{"compound": "F_O in amorphous In-Ga-Zn-O (In:Ga:Zn = 3:1:1)", "system": "at the oxygen site whose three bonds to indium measured 2.03, 2.06 and 2.09 Å before defect formation", "method": "DFT (r2SCAN)", "remark": "a learned potential made the glass; not checked against measurements; one site in one model", "reaction energy of filling the O vacancy (negative if favourable) (from ½F2, charge 0 when empty and +1 when filled, Fermi level at the conduction band minimum) [eV]": -4.99, "reaction energy of filling the O vacancy (negative if favourable) (from ½F2, charge +2 when empty and +1 when filled, Fermi level at the conduction band minimum) [eV]": -4.48}
{"compound": "F on O's site in amorphous In-Ga oxide (In:Ga = 1:1)", "system": "mean over sites", "method": "DFT (r2SCAN)", "remark": "a learned potential made the glass; not checked against measurements; the sites that gave a value needn't be typical", "reaction energy of filling the O vacancy (negative if favourable) (from ½F2, charge 0 when empty and +1 when filled, Fermi level at the conduction band minimum) [eV]": -4.63, "reaction energy of filling the O vacancy (negative if favourable) (from ½F2, charge +2 when empty and +1 when filled, Fermi level at the conduction band minimum) [eV]": -4.39}
{"compound": "F_O in a-InGaZnO4 (cooling rate 3 K/ps)", "system": "original O-site coordination: 1 Zn + 3 In at 1.97, 2.10, 2.27 and 2.45 Å, respectively", "method": "hybrid DFT (HSE06)", "remark": "a learned potential made the glass; not checked against measurements; one site in one model", "reaction energy of filling the O vacancy (negative if favourable) (from ½F2, charge 0 when empty and +1 when filled, Fermi level at the conduction band minimum) [eV]": -4.65, "reaction energy of filling the O vacancy (negative if favourable) (from ½F2, charge +2 when empty and +1 when filled, Fermi level at the conduction band minimum) [eV]": -4.60}
{"compound": "N_O in amorphous In-Ga-Zn-O (In:Ga:Zn = 1:3:2)", "system": "oxygen position formerly bound to one gallium (1.85 Å) and two indium atoms (2.09, 2.09 Å)", "method": "DD-PBE0", "remark": "a learned potential made the glass; not checked against measurements, and a related check on crystals missed; one site in one model", "reaction energy of filling the O vacancy (negative if favourable) (from ½N2, charge 0 when empty and -1 when filled, Fermi level at the conduction band minimum) [eV]": 0.00, "reaction energy of filling the O vacancy (negative if favourable) (from ½N2, charge +2 when empty and -1 when filled, Fermi level at the conduction band minimum) [eV]": -1.12}